According to SCAN, tetragonal barium hafnium niobium oxide (Ba3HfNb2O9) (P4/mmm) (remark: doubtful: it includes the strain energy of another functional's geometry) has a formation energy of -3.32 eV per atom.

According to PBE+D3(BJ), hexagonal lead zinc telluride (PbZnTe2) (P-6m2) has a formation energy of -0.11 eV per atom.

According to DFT-PBE, orthorhombic HoFe6Ga6 intermetallic (Immm) has a formation energy of -0.32 eV per atom.

At the DFT-PBE level, hexagonal LiAuSn intermetallic (P63/mmc) shows a formation energy of -0.45 eV per atom.